formula & symmetry & case & theory & remark & isotropic ³¹P hyperfine coupling constant [MHz] & ³¹P anisotropic hyperfine coupling constant b (A∥ = a + 2b) [MHz] \\
\hline
zinc-blende GaP & F-43m & vacancy of Ga next to interstitial H, charge 0, spin 1, about C3v symmetry, nucleus: P with 4 Ga at 2.36 to 2.37 Å, 3.9 Å from the atom with the most spin, mean of 3 alike & DD-PBE0 on HSE06 geometries & the isotropic part lacks core polarization & 8.66 & 6.57 \\